Computed values

gas-phase dissociative electron attachment e⁻ + HfCp2Br2 → HfCpBr2 + Cp⁻; B2GP-PLYP-D3(BJ)//ωB97X-D3(BJ) (remark: not checked against measurements); thermodynamic threshold (T = 0 K): 2.38 eV
the product complex of the gas-phase protolysis Rh(acac)3 + HCl → Rh(acac)2Cl + Hacac, singlet; Hacac: acetylacetone (enol), acac: acetylacetonate; ωB97X-D3(BJ); interatomic distance R(Rh-O) for the bond cleaved during the reaction: 2.06 Å; bond order (Mayer) of the Rh–O bond broken on going from reactants to products: 0.29; interatomic distance R(H-Cl) for the bond cleaved during the reaction: 4.17 Å; bond order (Mayer) of the H–Cl bond broken on going from reactants to products: 0.00; rhodium–chlorine distance for the bond that the reaction forms: 2.31 Å; Mayer bond order of the Rh–Cl bond formed in the reaction: 0.89
romarchite (tin monoxide), Ag_Sn; DD-RSH-CAM + a hydrogenic model with r2SCAN's band mass (remark: an unsure finite-size correction; less sure for a partly filled d or f shell; the host's gap may be too wide; this method missed its lab check); (-1/0) CTL above the VBM: 0.11 eV; (-1/0) CTL below the CBM: 0.39 eV
pristine GaAs(110), Hf atom (in Cl3Hf; bonded to 3 Cl, and to As of the surface) of the adsorbed product of the step HfCl4 → HfCl3* + Cl*, adsorbed at an areal density of 0.74/nm²; r2SCAN ΔSCF on r2SCAN+rVV10 geometries (remark: not checked against measurements; the product may have lower forms; less sure, as electrons probably drifted into a level that the hole pulls down; less sure for a transition metal in a compound); Hf 4f7/2 chemical shift referenced to the hafnium atom bonded to 4 Cl in the free HfCl4 molecule: -2.14 eV; final-state effect on the Hf 4f7/2 core-electron binding energy shift from Hf bonded to 4 Cl in gaseous HfCl4: -2.36 eV
gaseous Ba(acnac)2, acnac: 4-methylamino-3-penten-2-onato; PBE0-D3(BJ); magnitude of the dipole moment: 0.80 D; HOMO level: -5.34 eV; calculated energy difference between the LUMO and the HOMO: 4.67 eV; zero-point vibrational energy (ZPVE): 796.7 kJ/mol; standard entropy S° at 298 K: 652 J/(mol K); strongest IR band position (harmonic): 1564 cm-1
gas-phase electron-impact dissociative ionization e + AlCl2(NCO) → AlCl(NCO)⁺ + Cl + 2e; CCSD(T)//ωB97X-D3(BJ) (remark: not checked against measurements); thermodynamic threshold (T = 0 K): 12.74 eV
magnesium- and tantalum-codoped wurtzite AlN, with 16.7% and 8.33% of cation sites occupied, respectively, (0001) layer biaxially strained by +1%, one Al36Mg8Ta4N48 quasirandom cell, no configurational averaging; r²SCAN (remark: not checked against measurements); longitudinal bulk acoustic wave velocity along the c axis, open circuit: 8.70 km/s
polar orthorhombic (Pca21) ZrO2 with uncompensated vacancies on 3.12% of the O sites, (111) film at 0% biaxial strain, Zr32O62 cell; r2SCAN+rVV10; ECN(Zr): 6.5; average bond length of Zr: 2.144 Å; ECN(O): 3.4; average bond length of O: 2.142 Å
dimerized Si(100)-(2×1) surface saturated with one H atom per dimer atom, reaction Si-H* + HfCp2Cl2 → Si-Hf(C5H5)Cl2* + CpH (HfCp2Cl2 = dichlorobis(cyclopentadienyl)hafnium), cell footprint 1.18 nm², gas pressure set to 10 Pa; transition-state theory on r2SCAN+rVV10 (remark: this method missed its lab check on sticking probabilities; with estimated vibrations); log10 of the net rate per site in s⁻¹ at 150 °C, ignoring competing reactions: -21.4; log10 of the net rate per site in s⁻¹ at 250 °C, ignoring competing reactions: -17.6; log10 of the net rate per site in s⁻¹ at 350 °C, ignoring competing reactions: -15.0; log10 of the net rate per site in s⁻¹ at 450 °C, ignoring competing reactions: -13.1
aqueous oxidation of the Si-C bond of Si(OH)3-CH2SiH3 (a cluster model of SiC or SiCO) by HO2⁻, microsolvated by 3 additional H2O, c(etchant) = 1 mol/L, oxidation in multiple steps; r2SCAN-D4/SMD//B3LYP-D4 (remark: this method missed its lab check; the change with temperature is unreliable); base-10 logarithm of the per-bond Eyring rate in s⁻¹ at 80 °C and an etchant concentration of 1 mol L⁻¹: 1.6
one adsorbed H atom on an Mo(110) substrate; transition-state theory on r2SCAN+rVV10 (remark: this method missed its lab check on barriers); jump rate per path in the next-easiest direction after the easiest at 25 °C: 1.3e+10 s⁻¹; jump rate per path in the next-easiest direction after the easiest at 100 °C: 5.4e+10 s⁻¹; jump rate per path in the next-easiest direction after the easiest at 250 °C: 2.8e+11 s⁻¹; jump rate per path in the next-easiest direction after the easiest at 400 °C: 6.9e+11 s⁻¹
SiH3SiHSiH3* → SiH3SiH* + SiH3* on the Si-terminated C49-TiSi2(021) surface (a < c < b); r2SCAN+rVV10//rev-vdW-DF2 (remark: the same calculation in rev-vdW-DF2 missed its lab check; the saddle has no imaginary mode on a rigid slab); intrinsic activation energy of the surface step, from the adsorbed reactant: 0.42 eV